Simulation summary

[PET-MAD-S 1.6 (machine-learned potential)] Zn5Hg3S7Se (P3m1): bulk modulus K = 64 GPa